Calculated properties

| compound | space group | method | mean atomic volume [Å^3/atom] |
|---|---|---|---|
| Ir2NiSi6 | P-3m1 | PBE | 15.0 |